With ωB97M-V//ωB97X-D3(BJ), we obtain for loss of H⁺ from gas-phase HCOCl⁺ leaving neutral ClCO (remark: not checked against measurements) a dissociation energy D_0 of 5.99 eV.
With ωB97M-V//ωB97X-D3(BJ), we obtain for the gas-phase dissociation IrH(chd)⁺ → Ir(chd)⁺ + H (chd: 1,3-cyclohexadiene) (remark: not checked against measurements) a dissociation energy D_0 of 2.24 eV.
With ωB97M-V//ωB97X-D3(BJ), we obtain for the gas-phase dissociation V(OMe)⁻ → V⁻ + OCH3 (remark: not checked against measurements) a dissociation energy D_0 of 4.00 eV.
Calculations on loss of Br⁺ from gas-phase TiBr₂⁺ leaving neutral TiBr with ωB97M-V//ωB97X-D3(BJ) (remark: not checked against measurements) yield a dissociation energy D_0 of 7.90 eV.